Computed values

Formula & Symmetry & Case & Theory & Remark & Result \\
\hline
Cu2O3 & Fdd2 & (110) surface, 14.9 Å film & hybrid DFT (HSE06) & - & ionization potential 8.16 eV \\
RuIr & Pmma & (001) surface, 18.8 Å film & HISS & - & theoretical band gap 0.00 eV \\
K₂BC₃N₃ & Fdd2 & (0 1 0) face, 10.0 Å thick & r²SCAN+rVV10 & - & surface energy 0.29 J/m² \\
In4PAs2Sb & I-42m & Zn substituting for In, 1 in 16 & hybrid DFT (HSE06) & doubtful: it includes the strain energy of another functional's geometry & substitution energy 0.84 eV \\
Fe₈Ga & I4/mmm & (1 1 0) face, 17.9 Å thick & BEEF-vdW & doubtful: it includes the strain energy of another functional's geometry & surface energy 2.58 J/m² \\
Nb₂Se₃ & P3m1 & two-dimensional structure, 1-layer slab & rMS-RPBEl & doubtful: it includes the strain energy of another functional's geometry & formation energy -0.77 eV per atom \\
CsInBr2 & C2/c & - & PET-OMAD-S (machine-learned potential) & - & formation energy -1.27 eV per atom \\
Pt4Cu3Al & C2/m & Co substituting for Pt, 1 in 16 & AM05 & - & density of states within about 0.4 eV of the Fermi level 0.547 states/eV per atom; spin polarisation near the Fermi level -22.58 %; net spin moment of the cell 1.665 μB; largest spin moment on one atom 1.570 μB \\
Zn₇S₅Se₂ & Imm2 & neutral S monovacancy (V(S)) (site 1 of 3), relative to the pure elements, supercell of 28 atoms & DFT (r2SCAN) & - & formation energy 4.05 eV \\
Cd₃ZnS₃Te & P3m1 & Mn on the Zn site (Mn(Zn)), substituted fraction x = 1/4 & DFT (PBEsol) & doubtful: the moment doesn't fit the electron count, so bands are partly filled on this k-mesh & theoretical gap between filled and empty levels 0.000 eV \\
Ta3NbNi12 & Immm & - & DFT (PBEsol) & - & formation energy -0.37 eV per atom \\
KZnSb & P-6m2 & neutral K monovacancy (V(K)), 24-atom host supercell & DFT (r2SCAN) & - & mean outward shift of the defect site's first shell of neighbours -0.014 Å; largest shift of a host atom 0.063 Å \\
TiO₂-II & Pbcn & Ag on the Ti site (Ag(Ti)), substituted fraction x = 1/8 & mBEEF & - & net spin moment of the cell 1.001 μB; largest spin moment on one atom 0.337 μB \\
Sb₂STe₂ & - & neutral S monovacancy (V(S)) (6-fold site) in a sheet, 40-atom host supercell & DFT (PBEsol) & doubtful & ionization potential 4.81 eV \\
Sr₂HfIrO₆ & C2/m & neutral Sr self-interstitial (Srᵢ), 30-atom host supercell & BEEF-vdW & - & density of states within about 0.4 eV of the Fermi level 0.324 states/eV per atom; spin polarisation near the Fermi level -16.06 %; net spin moment of the cell 0.869 μB; largest spin moment on one atom 0.272 μB \\
Sc7BCl12 & R-3 & Hf substituting for Sc (next to 6 Cl), 1 in 14 & MACE-MPA-0 (machine-learned potential) & - & substitution energy 1.82 eV \\
SrCaRu₄Ga₁₀ & C2/m & - & hybrid DFT (HSE06) & - & volume 18.3 Å³ per atom \\
Sr₄Mg₃Ag & P4/mmm & (1 1 0) face, 14.3 Å thick & DFT (LDA) & - & density of states within about 0.2 eV of the Fermi level 0.784 states/eV per atom \\
Mg₂CdS₂Te & Cm & - & DFT (PBEsol) & - & density of states within about 0.4 eV of the Fermi level 0.111 states/eV per atom \\
AgGeAsO₅ & C2/c & neutral O monovacancy (V(O)) (site 2 of 3), relative to the pure elements, supercell of 32 atoms & DFT (PBEsol) & - & formation energy 1.82 eV \\
HgZn3S2Se2 & P3m1 & neutral Se-on-S antisite (site 2 of 4), 48-atom cell, from the pure elements & hybrid DFT (HSE06) & doubtful: it includes the strain energy of another functional's geometry & formation energy 0.16 eV \\
Sr₃Cd₂P₄ & C2/m & - & PET-OMat-S+D3(BJ) (machine-learned potential) & - & volume 24.0 Å³ per atom \\
CsTlZn₂Sb₂ & P-3m1 & (11-20) face, 6.8 Å thick & PET-OMat-S (machine-learned potential) & - & surface energy 0.25 J/m² \\
CrGa₂AlO₆ & R3 & - & r²SCAN+rVV10 & - & largest spin moment on one atom 2.555 μB \\
Ba₂Pd₄AuGe₃ & P-4m2 & neutral Ge monovacancy (V(Ge)) (4-fold site), relative to the pure elements, supercell of 30 atoms & hybrid DFT (HSE06) & doubtful: it includes the strain energy of another functional's geometry & formation energy 0.17 eV \\
ZrScPd₁₆ & C2/m & - & DFT (PBEsol) & - & volume 15.0 Å³ per atom \\
Y2ScTe2 & P4/mbm & (100) surface, 12.0 Å film & hybrid DFT (HSE06) & - & work function 3.50 eV \\
LaTlSeTe & R3m & - & DFT (PBEsol) & without LO-TO splitting & highest zone-center phonon frequency 145 cm⁻¹ \\
Zr₂Pt₂AlBi & I-42d & (1 1 0) face, 11.2 Å thick & optB88-vdW & doubtful: it includes the strain energy of another functional's geometry & surface energy 1.79 J/m² \\
cubic Hf₃N₄ & - & Mn on the Hf site (Mn(Hf)), 8.33% Mn substitution & SCAN+rVV10 & doubtful: the moment doesn't fit the electron count, so bands are partly filled on this k-mesh & net spin moment of the cell 3.825 μB; largest spin moment on one atom 3.533 μB \\
Y₂Ni₃ & Cmce & (1 1 0) face, 8.8 Å thick & hybrid DFT (HSE06) & - & theoretical band gap 0.00 eV \\
Ga₄Al₂PSb₄As & P1 & - & DFT (PBEsol) & - & volume 26.1 Å³ per atom \\